Calculated properties

| Crystal | Symmetry | Functional | Density of states within about 0.4 eV of the Fermi level [states/eV per atom] |
|---|---|---|---|
| ordered Mo0.5W0.5B4 | P-1, triclinic | DFT (PBEsol) | 0.099 |